When NiCu₄Al₂(112̄0) (R3m) (6.6 Å film) is calculated with r²SCAN+rVV10, the density of states within about 0.2 eV of the Fermi energy is 0.433 states/eV per atom.

When MnFeTi₃O₈ (Cm) is calculated with HSE06 (remark: not the ground state), the largest atomic spin magnetic moment is 4.569 Bohr magnetons.

When Cd(Ga) (4-fold site) in MgZnGa₄O₈ (C2/m) (1 in 8) is calculated with M05, the calculated widest gap in the density of states around E_F is 2.475 eV, the total spin magnetic moment of the cell is 1 Bohr magnetons and the largest atomic spin magnetic moment is 0.321 Bohr magnetons. When undoped Zn0.5Mg0.5Ga2O4 (alloy, spinel, Fd-3m) is measured, the band gap is 4.75 eV (single crystal).

When RbK4CuO2Se (P4/mmm) is calculated with HSE06, the calculated widest gap in the density of states around E_F is 2.607 eV and the calculated ε(lowest unoccupied) − ε(highest occupied) is 2.607 eV.

We ran r2SCAN on Ta₂WB₂ (P4/mbm) and found that its V/N is 12.2 Å^3/atom.

We ran vdW-DF2 on Ti₂TaRu₆Al₃ (P3̄m1) and found that its density of states within about 0.4 eV of the Fermi energy is 0.706 states/eV per atom.

We ran HSE06 on Ti₃V₂Al (Cmmm) (remark: doubtful: it relaxed to a cell whose proportions differ from the given one's by over 8%) and found that its calculated E_g is 0.00 eV.

We ran PBEsol+D3(BJ) on a 2D form of diphosphorus trisulfide (P₂S₃) (Pmn2₁) (4 layers) and found that its calculated E_g is 2.32 eV.

We ran vdW-DF2 on a neutral Ga-on-Ni antisite in TiNi2Ga (P4/mmm) (32-atom cell, from the pure elements) (remark: doubtful: it includes the strain energy of another functional's geometry) and found that its formation energy is 1.65 eV.

We ran r2SCAN on Mg₂Cu₃P(101̄0) (P6₃/mmc) (4.3 Å film) and found that its calculated E_g is 0.00 eV.

We ran HSE06 on Cd₃ZnSe₃Te(010) (Cm) (8.6 Å film) and found that its conduction band minimum below the vacuum level is 3.78 eV.

When InAl₄As₃Sb₂ (Imm2) is calculated with MS-B86bl, the m_e* is 0.14 m_0.

When BaSnS₃(001) (Pnma) (21.8 Å film) is calculated with r²SCAN+D3(BJ), the conduction band minimum below the vacuum level is 3.72 eV.

We ran r2SCAN on CoMoP₂ (P6₃/mmc) and found that its lattice parameter along the a axis is 3.293 angstrom and its cell length c is 11.12 angstrom.

We ran PET-OMAD-S (machine-learned potential) on CaAu₂GaGe (P4/nmm) and found that its formation energy is -0.55 eV per atom.

We ran vdW-DF-cx on aluminum monosulfide (AlS) (Fm3̄m) and found that its V/N is 17.4 Å^3/atom.